Calculated properties

formula	space group	case	functional	remark	result
CaCuP	P63/mmc, no. 194	Cu-site Pb, 1 in 8	DFT-PBE	-	substitution energy 2.65 eV
AuCuSn2	P3m1, no. 156	-	SevenNet-0 (machine-learned potential)	-	elastic constant C44 19.38 GPa; Poisson's ratio (Hill average) 0.411
InBAsBi	R3m	(11-20) surface, 6.2 Å film	DFT (r2SCAN)	doubtful	density of states within about 0.2 eV of the Fermi level 0.190 states/eV per atom
chalcopyrite magnesium germanium phosphide	-	(110)-oriented surface, 8.2 Å film	DFT-PBEsol	-	ionization energy 5.42 eV